compound, space group, system, method, remark, energy relative to the P4/mmm structure [meV/atom]
tetragonal NbZrSr2O6, P4/mmm, initial symmetry P4mm, SCAN, doubtful: it includes the strain energy of another functional's geometry, -0.14